DFT results

* MgRuB2 in Pnma: DFT (r2SCAN) ruthenium 4d density of states at the Fermi energy per eV per ruthenium atom 0.44, boron 2p density of states at the Fermi energy per eV per boron atom 0.19